Relaxed structures from a DFT study of an ordered monolayer of the carboxylic acid C12H24O3 (R-COOH → RCOO* + H*, R = 11-hydroxyundecyl, H* on a surface anion) on bare wurtzite ZnO(10-10)

They can include metastable forms, forms that only their symmetry keeps from distorting, and reference structures, such as a clean host or a free molecule. Many lattices were held, and may come from another functional. Learned potentials proposed many of the starting structures, and made any amorphous part.

A slab (24 C, 48 H, 30 O and 24 Zn atoms), relaxed in rev-vdW-DF2 with the first 24 atoms held:
126
Lattice="-6.4513 5.1962 0 -3.2257 -5.1962 0 0 0 48" pbc="T T F"
O -4.84 -3.225 1
O -8.066 1.972 1
O -4.84 1.972 1
Zn -8.07 0.163 1.344
Zn -4.844 0.163 1.344
Zn -1.618 0.163 1.344
Zn -3.227 -2.618 1.815
Zn -6.453 2.578 1.815
Zn -3.227 2.578 1.815
O -6.457 -0.655 1.964
O -3.231 -0.655 1.964
O -6.457 4.541 1.964
O -3.223 -3.256 3.765
O -6.449 1.941 3.765
O -3.223 1.941 3.765
Zn -6.452 -0.017 3.878
Zn -3.227 -0.017 3.878
Zn -6.452 5.179 3.878
Zn -4.836 -2.64 4.675
Zn -8.061 2.556 4.675
Zn -4.836 2.556 4.675
O -8.065 -0.666 4.758
O -4.839 -0.666 4.758
O -1.613 -0.666 4.758
O -4.821 -3.237 6.608
Zn -8.073 -0.031 6.642
Zn -1.625 -0.02 6.642
O -8.09 1.946 6.583
O -4.841 1.942 6.599
Zn -4.827 -0.046 6.652
Zn -6.478 2.545 7.548
Zn -3.212 -2.65 7.635
O -6.463 -0.67 7.572
O -3.211 -0.658 7.624
Zn -3.219 2.535 7.585
O -6.463 4.537 7.601
Zn -6.359 -0.001 9.43
Zn -0.067 -0.018 9.444
O -6.53 1.976 9.437
O -3.206 -3.268 9.531
Zn -3.307 -0.078 9.528
O -3.217 1.917 9.484
O -8.064 -0.664 10.347
Zn -4.863 2.512 10.327
Zn -4.846 -2.562 10.515
O -1.612 -0.774 10.48
O -4.882 -0.651 10.454
Zn -8.078 2.393 10.711
H -7.918 -0.343 11.271
H -1.683 -0.248 11.323
O -1.684 1.349 12.118
O -7.134 1.13 12.158
O -5.248 2.356 12.253
O -3.056 -2.634 12.404
C -5.959 1.35 12.614
C -3.81 -3.594 12.753
H -4.361 0.127 13.18
H -6.273 -1.481 13.336
H -1.006 -1.203 13.339
C -5.317 0.448 13.637
H -8.8 0.478 13.736
C -3.408 -4.465 13.916
C -6.09 -0.757 14.15
C -0.983 -0.533 14.217
H -2.037 -0.286 14.441
H -7.082 -0.445 14.52
H -5.03 1.109 14.477
H -3.392 -3.805 14.802
H -4.297 -1.68 14.932
H -7.584 1.956 15.025
H -2.863 1.769 15.065
H -5.752 3.664 15.119
C -5.314 -1.422 15.29
C -6.79 3.931 15.399
C -5.99 -2.665 15.861
C -7.509 2.668 15.866
H -5.167 -0.683 16.103
H -2.099 -2.277 16.152
H -3.796 2.789 16.169
H -6.703 4.63 16.252
H -5.774 1.723 16.743
H -4.207 -3.501 16.769
H -2.809 -0.066 16.826
H -7.641 0.021 16.796
C -6.802 2.003 17.049
C -5.249 -3.258 17.059
C -2.691 0.688 17.629
C -7.51 0.767 17.602
H -5.165 -2.492 17.853
H -8.531 1.046 17.93
H -6.68 2.745 17.861
H -3.718 0.944 17.957
H -5.746 -0.168 18.432
H -0.915 -0.226 18.461
H -4.415 3.356 18.547
H -2.829 -1.888 18.594
C -6.761 0.122 18.77
C -1.929 0.066 18.799
C -7.465 -1.102 19.354
C -2.636 -1.148 19.397
H -1.776 0.828 19.586
H -6.609 0.874 19.567
H -8.464 -0.811 19.73
H -3.629 -0.84 19.778
H -5.678 -2.058 20.117
H -4.34 1.461 20.209
H -7.325 3.047 20.157
H -2.812 -3.762 20.279
C -6.683 -1.776 20.483
C -1.865 -1.826 20.53
C -4.167 2.18 21.029
C -2.628 -3.029 21.086
H -1.668 -1.097 21.337
H -6.513 -1.049 21.301
H -5.165 2.476 21.411
H -3.614 -2.697 21.455
H -2.397 1.167 21.788
H -7.338 1.162 21.889
C -3.395 1.475 22.136
C -8.357 1.459 22.216
O -9.123 0.287 22.567
O -4.031 0.256 22.566
H -4.942 0.475 22.839
H -3.243 2.158 22.997
H -8.257 2.136 23.086
H -8.788 -0.066 23.411

A slab (24 C, 48 H, 30 O and 24 Zn atoms), relaxed in rev-vdW-DF2 with the first 24 atoms held:
126
Lattice="-6.4513 5.1962 0 -3.2257 -5.1962 0 0 0 48" pbc="T T F"
O -4.84 -3.225 1
O -8.066 1.972 1
O -4.84 1.972 1
Zn -8.07 0.163 1.344
Zn -4.844 0.163 1.344
Zn -1.618 0.163 1.344
Zn -3.227 -2.618 1.815
Zn -6.453 2.578 1.815
Zn -3.227 2.578 1.815
O -6.457 -0.655 1.964
O -3.231 -0.655 1.964
O -6.457 4.541 1.964
O -3.223 -3.256 3.765
O -6.449 1.941 3.765
O -3.223 1.941 3.765
Zn -6.452 -0.017 3.878
Zn -3.227 -0.017 3.878
Zn -6.452 5.179 3.878
Zn -4.836 -2.64 4.675
Zn -8.061 2.556 4.675
Zn -4.836 2.556 4.675
O -8.065 -0.666 4.758
O -4.839 -0.666 4.758
O -1.613 -0.666 4.758
O -4.842 -3.246 6.609
Zn -4.843 -0.033 6.645
Zn -1.618 -0.032 6.647
O -8.078 1.947 6.587
O -4.833 1.947 6.585
Zn -8.062 -0.036 6.653
Zn -6.455 2.561 7.547
Zn -3.225 -2.673 7.608
O -6.442 -0.666 7.598
O -3.233 -0.675 7.607
Zn -3.236 2.548 7.594
O -6.461 4.555 7.607
Zn -3.225 -0.01 9.443
O -6.456 1.915 9.398
O -3.207 -3.247 9.526
Zn -9.586 -0.055 9.512
Zn -6.539 -0.053 9.488
O -3.256 1.945 9.498
O -4.829 -0.72 10.436
O -1.623 -0.735 10.401
Zn -4.856 -2.72 10.523
O -8.053 -0.683 10.47
Zn -8.01 2.442 10.5
Zn -4.9 2.605 10.474
H -4.85 -0.338 11.347
H -1.618 -0.248 11.28
O -1.679 1.24 12.046
O -5.3 1.54 12.117
O -7.512 2.029 12.365
C -6.422 1.486 12.75
C -4.8 -3.329 13.199
O -4.757 -2.086 13.257
H -8.308 -0.248 13.731
H -5.736 -0.152 13.891
H -3.41 -0.013 13.959
C -6.406 0.711 14.043
H -0.878 0.105 14.153
C -1.52 0.964 14.407
C -7.762 0.245 14.558
C -2.898 0.432 14.828
H -5.898 1.349 14.793
H -8.372 1.114 14.862
H -4.28 -3.686 15.241
H -3.526 1.274 15.176
H -6.997 -1.596 15.374
H -2.208 -1.486 15.515
H -6.308 3.526 15.514
H -4.711 -1.492 15.705
C -7.594 -0.732 15.724
C -2.756 -0.618 15.931
C -5.682 3.963 16.317
C -4.076 -1.104 16.52
H -6.994 -0.257 16.523
H -2.12 -0.218 16.744
H -6.26 4.82 16.714
H -4.624 -0.248 16.961
H -4.904 2.073 17.022
H -3.298 -3.022 17.152
H -7.424 1.993 17.228
H -2.585 2.069 17.357
C -5.483 2.928 17.423
C -3.878 -2.182 17.586
C -6.785 2.412 18.029
C -5.179 -2.725 18.171
H -4.854 3.363 18.223
H -3.249 -1.783 18.404
H -7.355 3.263 18.452
H -5.758 -1.89 18.612
H -6.008 0.504 18.685
H -1.176 0.547 18.779
H -8.514 0.428 18.944
H -3.681 0.467 19.054
C -6.569 1.357 19.113
C -1.734 1.391 19.229
C -7.864 0.844 19.737
C -3.027 0.869 19.85
H -5.922 1.773 19.907
H -4.308 -3.407 20.029
H -8.419 1.696 20.174
H -3.578 1.715 20.302
H -7.045 -1.05 20.393
H -2.212 -1.038 20.474
H -6.336 4.017 20.602
H -4.731 -1.156 20.694
C -7.633 -0.213 20.816
C -2.795 -0.205 20.912
C -5.705 4.437 21.406
C -4.092 -0.754 21.501
H -7.011 0.219 21.621
H -2.167 0.213 21.72
H -9.513 0.062 21.862
H -4.667 0.061 21.977
H -4.889 2.526 22.013
H -3.278 -2.678 22.064
C -5.469 3.362 22.45
C -3.854 -1.85 22.522
O -6.758 2.895 22.909
O -5.141 -2.322 22.979
H -4.877 3.765 23.294
H -3.255 -1.465 23.37
H -6.612 2.165 23.538
H -4.994 -3.058 23.6

A slab (12 C, 24 H, 19 O and 16 Zn atoms), relaxed in rev-vdW-DF2 with the first 16 atoms held:
71
Lattice="6.4513 0 0 0 5.1962 0 0 0 48" pbc="T T F"
O 1.611 1.972 1
O 4.837 1.972 1
Zn 1.607 0.163 1.344
Zn 4.833 0.163 1.344
Zn 3.224 2.578 1.815
Zn 6.45 2.578 1.815
O 3.22 4.541 1.964
O 6.446 4.541 1.964
O 0.003 1.941 3.765
O 3.228 1.941 3.765
Zn 3.225 5.179 3.878
Zn 6.45 5.179 3.878
Zn 1.616 2.556 4.675
Zn 4.841 2.556 4.675
O 1.612 4.53 4.758
O 4.838 4.53 4.758
O 1.589 1.949 6.592
O 4.872 1.945 6.603
Zn 1.596 5.166 6.646
Zn 4.858 5.156 6.652
Zn 3.226 2.544 7.525
Zn 0.011 2.545 7.638
O 0.011 4.538 7.641
O 3.217 4.53 7.563
O 3.219 1.918 9.395
Zn 3.304 5.14 9.437
Zn 6.363 5.155 9.535
O 0.026 1.945 9.575
Zn 4.795 2.622 10.415
O 4.809 4.535 10.445
Zn 1.683 2.448 10.513
O 1.615 4.451 10.458
H 1.68 4.941 11.32
O 2.135 1.331 12.139
O 4.283 2.028 12.267
C 3.352 1.237 12.588
H 5.589 4.799 12.831
H 3.158 4.397 13.185
C 3.644 0.117 13.565
C 5.134 5.077 13.798
H 5.613 0.827 14.105
H 0.902 3.411 14.08
H 3.119 0.356 14.511
H 4.926 3.051 14.532
C 5.413 3.995 14.838
C 0.457 3.754 15.036
H 0.95 4.718 15.275
H 2.794 2.312 15.485
H 4.958 4.278 15.808
H 0.357 1.755 15.862
C 0.775 2.743 16.135
C 2.269 2.603 16.416
H 2.683 3.592 16.694
H 4.544 1.051 16.802
H 0.262 3.038 17.07
H 2.11 0.626 17.281
C 2.581 1.599 17.525
C 4.076 1.39 17.746
H 4.554 2.361 17.982
H 6.288 4.962 18.009
H 2.112 1.951 18.463
H 3.863 4.629 18.643
C 4.394 0.383 18.853
C 5.893 0.107 18.983
H 6.426 1.047 19.223
H 3.995 0.759 19.817
H 5.678 3.32 19.834
O 1.165 3.884 20.037
C 6.226 4.256 20.037
H 1.696 4.695 20.147
H 5.918 4.607 21.042

A slab (12 C, 24 H, 19 O and 16 Zn atoms), relaxed in rev-vdW-DF2 with the first 16 atoms held:
71
Lattice="-3.2257 5.1962 0 -3.2257 -5.1962 0 0 0 48" pbc="T T F"
O -4.84 1.972 1
O -1.615 1.972 1
Zn -4.844 0.163 1.344
Zn -1.618 0.163 1.344
Zn -3.227 -2.618 1.815
Zn -3.227 2.578 1.815
O -3.231 -0.655 1.964
O -3.231 4.541 1.964
O -3.223 -3.255 3.765
O -3.223 1.941 3.765
Zn -3.227 -0.017 3.878
Zn -3.227 5.179 3.878
Zn -4.836 2.556 4.675
Zn -1.61 2.556 4.675
O -4.839 -0.666 4.758
O -1.613 -0.666 4.758
Zn -4.845 -0.034 6.645
Zn -1.61 -0.028 6.649
O -4.824 1.95 6.6
O -1.62 1.954 6.596
Zn -3.225 -2.618 7.54
O -3.223 -0.627 7.617
Zn -3.218 2.53 7.617
O -3.232 4.517 7.591
O -3.22 -3.263 9.402
Zn -6.354 -0.045 9.46
Zn -3.337 -0.028 9.511
O -3.213 1.959 9.561
O -1.615 -0.659 10.396
Zn -4.872 2.527 10.419
Zn -4.77 -2.597 10.498
O -4.858 -0.685 10.485
H -1.585 -0.207 11.278
O -1.099 1.408 12.103
O -2.185 -3.071 12.286
C -3.13 -3.872 12.583
H -4.053 -0.186 12.95
H -3.271 4.47 13.117
C -6.076 0.198 13.556
C -4.598 0.019 13.889
H -2.277 -1.444 14.349
H -4.195 0.971 14.279
H -3.453 -4.812 14.466
H -4.7 -2.063 14.488
C -4.339 -1.098 14.897
C -2.858 -1.214 15.262
H -2.499 -0.228 15.619
H -4.932 -0.917 15.816
H -3.725 2.623 15.766
H -2.929 -3.256 15.982
C -2.566 -2.268 16.329
C -4.31 2.823 16.685
H -3.955 3.803 17.061
H -3.148 -2.042 17.243
H -1.936 1.457 17.172
H -4.346 0.763 17.341
C -4.005 1.745 17.726
C -2.525 1.658 18.088
H -3.379 -4.828 18.497
H -2.181 2.645 18.455
H -4.597 1.937 18.64
H -2.546 -0.392 18.78
C -2.201 0.598 19.142
C -0.703 0.531 19.446
H -3.585 -3.695 19.848
H -4.906 -0.69 19.793
H -2.764 0.808 20.07
H -3.923 3.645 20.062
C -3.546 4.624 20.424
O -5.355 -0.633 20.657
H -0.77 -0.392 21.412

A slab (12 C, 24 H, 19 O and 16 Zn atoms), relaxed in rev-vdW-DF2 with the first 16 atoms held:
71
Lattice="6.4513 0 0 0 5.1962 0 0 0 48" pbc="T T F"
O 1.611 1.972 1
O 4.837 1.972 1
Zn 1.607 0.163 1.344
Zn 4.833 0.163 1.344
Zn 3.224 2.578 1.815
Zn 6.45 2.578 1.815
O 3.22 4.541 1.964
O 6.446 4.541 1.964
O 0.003 1.941 3.765
O 3.228 1.941 3.765
Zn 3.225 5.179 3.878
Zn 6.45 5.179 3.878
Zn 1.616 2.556 4.675
Zn 4.841 2.556 4.675
O 1.612 4.53 4.758
O 4.838 4.53 4.758
O 1.591 1.947 6.592
O 4.875 1.942 6.599
Zn 1.596 5.163 6.649
Zn 4.859 5.152 6.654
Zn 3.23 2.542 7.52
Zn 0.011 2.541 7.638
O 0.012 4.535 7.645
O 3.218 4.527 7.566
O 3.229 1.911 9.387
Zn 3.314 5.134 9.442
Zn 6.359 5.148 9.542
O 0.03 1.938 9.571
Zn 4.798 2.597 10.433
O 4.811 4.51 10.448
Zn 1.692 2.453 10.488
O 1.621 4.461 10.464
H 1.675 4.931 11.333
O 2.144 1.415 12.154
O 4.358 1.921 12.268
C 3.337 1.282 12.65
H 5.086 4.319 12.952
H 2.693 4.735 13.705
C 3.489 0.301 13.792
C 4.868 4.843 13.898
H 5.639 0.428 14.011
H 6.394 2.507 14.265
H 3.261 0.863 14.719
H 4.085 3.146 14.983
C 4.921 3.87 15.073
C 6.23 3.092 15.19
H 0.628 3.8 15.264
H 1.179 0.712 15.637
H 4.74 4.421 16.017
H 5.361 1.486 16.352
C 6.236 2.165 16.406
C 1.054 1.331 16.545
H 1.934 2.004 16.579
H 2.472 4.19 16.997
H 6.091 2.764 17.325
H 0.188 4.943 17.737
C 1.059 0.429 17.78
H 3.217 0.291 17.936
C 2.343 4.807 17.907
H 3.782 2.474 18.288
H 0.907 1.041 18.688
H 1.512 3.212 19.112
C 2.382 3.895 19.133
C 3.677 3.083 19.203
H 4.547 3.765 19.229
H 2.267 4.505 20.05
O 4.948 1.387 20.318
H 2.849 1.488 20.403
C 3.731 2.157 20.403
H 4.957 0.733 21.04
H 3.709 2.744 21.344
